DFT results

When electrons in M-type LuTaO4 (C2/c) is calculated with HSE06+SOC, the peak relaxation-time-normalized power factor at 300 K is 15 ×10¹⁰ W/(m K² s), the peak relaxation-time-normalized power factor at 600 K is 28 ×10¹⁰ W/(m K² s) and the peak relaxation-time-normalized power factor at 900 K is 34 ×10¹⁰ W/(m K² s).